Crystal & Symmetry & Case & Functional & Remark & Result \\
\hline
W2MoAl8 & C2/m, #12 & indium-on-aluminum substitution (In(Al)) (next to 7 Al and 5 W), 1-in-24 replacement & r²SCAN & - & ΔE_sub 1.32 eV \\
AuAgIn & I4mm, #107 & - & MACE-MPA-0 (machine-learned potential) & - & V/N 19.8 A^3/atom \\
Na2Te3Mo3O16 & C2, #5 & neutral lithium interstitial defect (Li(i)), 24-site supercell & r²SCAN & - & net spin magnetic moment per cell 1 μB \\
Ru3Ta3Ni2 & P4mm, #99 & - & r²SCAN & - & V/N 14.5 A^3/atom \\
ordered Ga0.6Al0.4P0.4Sb0.6 & R3m, #160 & neutral gallium-on-aluminum antisite defect (Ga(Al)) (next to 3 P and 1 Sb), 30-site supercell & LDA & - & DOS near EF (about ±0.4 eV) 0.046 states/eV per atom \\
Ti2Sn3S6Se4 & C2/m & sheet, 2 layers & r2SCAN+D3(BJ) & - & cleaving energy 0.33 J/m² \\
ordered BaAg2Sn0.5Ge1.5 & Amm2, #38 & - & r²SCAN & - & bulk modulus B 61 GPa \\
ZnAlSbTe & Cm & - & WC & - & calculated bandgap 1.19 eV \\
K2PdSe2 & Cmc21 & - & HSE06 & - & heat of formation -1.04 eV per atom \\
V6Mo(100) surface & C2/m, #12 & film 4.4 angstroms in thickness & r²SCAN & - & DOS near EF (about ±0.2 eV) 1.150 states/eV per atom \\
PtSnTe(100) surface & Pca21, #29 & film 13.0 angstroms in thickness & optB88-vdW & - & DOS near EF (about ±0.2 eV) 0.403 states/eV per atom \\
V3Rh2Pt(110) surface & P4/mmm, #123 & film 3.8 angstroms in thickness & optB88-vdW & - & DOS near EF (about ±0.2 eV) 1.360 states/eV per atom \\
NaAlSe2(010) surface & C2/c, #15 & film 4.4 angstroms in thickness & r²SCAN & - & calculated minimum direct band gap 3.782 eV \\
BaSrZn2SiSn & P3m1 & (11-20) surface, 6.7 Å film & PBEsol & - & surface energy σ 0.90 J/m² \\
ordered Sn0.25Si0.75 & C2/m, #12 & gallium-on-tin substitution (Ga(Sn)), 12.5% Ga doping & LDA & - & DOS near EF (about ±0.4 eV) 0.155 states/eV per atom \\
Sc3GeTe2(001) surface & Fddd, #70 & film 18.0 angstroms in thickness & r2SCAN+SOC & doubtful: it includes the strain energy of another functional's geometry & surface energy σ 1.38 J/m² \\
Y3Cu4Si2(001) surface & C2/m, #12 & film 23.0 angstroms in thickness & HSE06 & - & calculated bandgap 0.00 eV \\
SrAg5In & I-4m2 & - & PBEsol & - & DOS near EF (about ±0.2 eV) 0.365 states/eV per atom; shear modulus (VRH average) 23.54 GPa; VRH Young's modulus 64.15 GPa; C11 110.1 GPa; C12 66.99 GPa; C13 51.18 GPa \\
CsCl-type cobalt monosilicide & Pm-3m, #221 & - & PBEsol+DMFT & - & largest persistent d-electron local moment in the paramagnet 0.259 μB; largest unscreened (instantaneous) d-shell local moment 1.311 μB \\
ordered Mg0.25Cd0.25Hg0.5Se & I-42m, #121 & thallium-on-cadmium substitution (Tl(Cd)), 1-in-4 replacement & rev-vdW-DF2 & doubtful: it includes the strain energy of another functional's geometry & ΔE_sub 1.09 eV \\
Hf3Au2CuAl3 & P-62m & (10-10) surface, 5.8 Å film & PET-MAD-S 1.6 (machine-learned potential) & - & surface energy σ 2.04 J/m² \\
ScTa2Fe9 & C2/m & Nb substituting for Ta, 1 in 6 & PBEsol & - & ΔE_sub 0.18 eV \\
ordered Mg0.25Zn0.75S0.875Se0.125 & Pm, #6 & phosphorus-on-sulfur substitution (P(S)) (site 1 of 7), 1-in-14 replacement & r2SCAN+D3(BJ)-ATM & - & ΔE_sub 2.79 eV \\
AgSnBi & I4mm, #107 & - & PBEsol & - & DOS near EF (about ±0.2 eV) 0.422 states/eV per atom; average electron speed at the Fermi level 8.751 10⁵ m/s \\
LiZrMn2Se6 & P-3m1 & neutral Li-on-Mn antisite, 30-atom cell & r2SCAN+rVV10 & - & DOS near EF (about ±0.4 eV) 0.315 states/eV per atom; spin polarisation near the Fermi level 66.90 %; net spin magnetic moment per cell 15.14 μB; max. atomic spin moment ms 3.772 μB \\
ordered CdS0.5Te0.5 & Cm, #8 & neutral missing cadmium atom (v(Cd)) (site 2 of 4), 32-site supercell & r²SCAN & doubtful: the moment doesn't fit the electron count, so bands are partly filled on this k-mesh & net spin magnetic moment per cell 0.891 μB; max. atomic spin moment ms 0.194 μB \\
BaSrIn & - & (110)-oriented film, ~14 Å thick, outermost Ba replaced by Ca & WC & - & DOS near EF (about ±0.2 eV) 1.210 states/eV per atom \\
NbRuRhAl & P4mm, #99 & - & PBEsol & - & DOS near EF (about ±0.2 eV) 0.638 states/eV per atom; average electron speed at the Fermi level 4.138 10⁵ m/s; shear modulus (VRH average) 92.90 GPa; VRH Young's modulus 245.4 GPa; C11 336.6 GPa; C12 151.8 GPa \\
Ti3Te2 & I4/mmm, #139 & two-dimensional structure, 2-layer-thick film & HSE06+D3(BJ) & - & calculated bandgap 0.00 eV \\
nickel diselenide (NiSe2) & - & neutral selenium-on-nickel antisite defect (Se(Ni)) in a sheet, Se-rich limit, 36-atom supercell & MACE-MPA-0 (machine-learned potential) & - & formation enthalpy 0.53 eV \\
Sc3Pt2Ag3(10-10) surface & P-62m, #189 & film 18.8 angstroms in thickness & r2SCAN+SOC & doubtful: it includes the strain energy of another functional's geometry & surface energy σ 1.80 J/m² \\
TiNbC & R3m & (11-20) surface, 7.7 Å film & r²SCAN & - & average nearest-neighbor distance ⟨dNN⟩ 2.081 Å; film thickness t from the outermost nuclear positions 6.169 Å; shortest interatomic distance 2.027 Å \\